First-principles data

At the HSE06 level, interstitial H near the orthorhombic Hf₀.₅Zr₀.₅O₂(100)/amorphous SiO₂ interface (4.0 Å into the orthorhombic Hf0.5Zr0.5O2 from interface 2, bonded to 1 O at charge +1, bonded to 2 Hf + 1 Zr at charge -1) (remark: one site in one model; a metastable level; the H stays a proton, with its electrons on the stack's own atoms; this method missed its lab check) shows a vertical level above valence band of orthorhombic Hf0.5Zr0.5O2 (charge 0 to +1) of 3.82 eV, an E_rel (q: 0 → +1, after the vertical transition) of 1.14 eV and a mass-weighted displacement ΔQ between charge states +1 and 0 of 2.7 amu^½ Å.